Computed values

Q: What does HSE06 on r2SCAN geometries give for an O atom (bonded to 3 In and 1 Ga; 3.11 Å from the defect) at interstitial H (charge -1; as H on metal; nearest metals Ga at 1.5 Å, In at 3.0 Å, In at 3.0 Å, Ga at 3.1 Å and Ga at 3.2 Å) in a-In-Ga-O (cation ratio In:Ga = 1:2) (remark: such values missed their lab check; a learned potential made the glass; usually not the lowest form at this charge)?
A: The electric quadrupole coupling constant C_Q of the O-17 nucleus is 1.75 MHz.

Q: What does PBEsol ΔSCF on r2SCAN+rVV10 geometries give for a Zr atom (in Cl3Zr; bonded to 3 Cl, and to O of the surface) of reacted ZrCl4 (split into Cl3Zr (on O) and Cl (on Si)) on dried amorphous SiO2 substrate with exposed, strained silicon sites and 1.4 × 10¹⁴ free OH groups per cm² (θ = 0.69 nm⁻²) (remark: not checked against measurements; one small patch, and a learned potential made the glass; the surface is metastable, as it has a lower form; other products may be lower; less sure for a transition metal in a compound)?
A: The XPS chemical shift of Zr 3d5/2 vs. Zr bonded to 4 Cl in ZrCl4(g) is -0.86 eV.

Q: What does r2SCAN on r2SCAN+rVV10 geometries give for a surface O atom (bonded to Ge, and to Hf of the adsorbate; 0.1 Å above the adsorbate-free surface's top heavy atom) beside the adsorbed product of the step O-H* + HfCl4 → O-HfCl3* + HCl on Ge(100)-(2×1) with every dimer capped by one OH and one H, the OH groups aligned on one side of the row (θ = 0.78 nm⁻²) (remark: the product may have lower forms)?
A: The ground-state partial charge on O from Bader analysis is -1.20 e and the Bader charge on O in the core-hole state, including the charge of the hole is -0.74 e.

Q: What does rev-vdW-DF2 with HSE06 band edges give for Mg on Ga's site in CuAu-ordered GaAlAs2 (space group P-4m2) (an ordered alloy, with the pure elements as reservoirs) (remark: not checked against measurements)?
A: The defect formation enthalpy with the Fermi energy at midgap is -0.08 eV and the stable charge state q at midgap E_F is -1 e.

Q: What does PBE0-D3(BJ) give for the gas-phase reaction ZnMe(NEtMe) → ZnHMe + MeN=CHMe (remark: not checked against measurements)?
A: The ΔH‡ (298 K), one step is 164.4 kJ mol⁻¹ and the single-step entropy of activation, ΔS‡, at 298 K and 1 bar is 0 J/(mol K).

Q: What does r2SCAN+rVV10 give for a shorted capacitor of polar (Pca21) Hf0.5Zr0.5O2 (001) between Ti-ended TiN(111) electrodes (8 cation planes thick, ordered alloy, rock-salt TiN strained to fit the film, abrupt single-domain model, polarization counted from cubic fluorite, at the interface that the polarization points away from) (remark: not checked against measurements; the film became distorted at an interface)?
A: The areal density of contacts between oxygen in the film and titanium in the electrode is 22.7 per nm², the smallest interatomic separation between film-side O and electrode-side Ti is 2.08 Å, the mean interfacial bond length between film O and electrode Ti is 2.16 Å, the areal density of contacts between zirconium in the film and titanium in the electrode is 13.9 per nm², the smallest interatomic separation between film-side Zr and electrode-side Ti is 2.90 Å and the mean interfacial bond length between film Zr and electrode Ti is 3.46 Å.

Task: estimate the r2SCAN+rVV10 result for a loss peak (mostly the antisymmetric C-H stretch of CH3 bonded to C) in the infrared difference spectrum (after less before, reacting groups only, field normal to the surface, 20 cm-1 line width) of the step Et* + H* → C2H6 (earlier: C2H6 dissociates at a bond to H) on clean Ru(0001) surface (supercell cross-section 1.0 nm²) (remark: such values missed their lab check in r2SCAN+rVV10; the product may have lower forms).
Answer: harmonic vibrational frequency 3074 cm⁻¹

Task: estimate the r2SCAN+rVV10 result for a full inhibitor layer of benzotriazole (bound by benzotriazole → C6H4N3* + ½ H2) on clean Cu(111) surface (supercell area 1.48 nm², surface density 4.7 molecules per nm²).
Answer: mean N-Cu bond length to the surface 2.02 Å, mean Bader charge of the largest adsorbed fragment of a molecule -0.60 e and μ_cell(inhibited) − μ_cell(uninhibited), positive for the positive end outward 0.99 e Å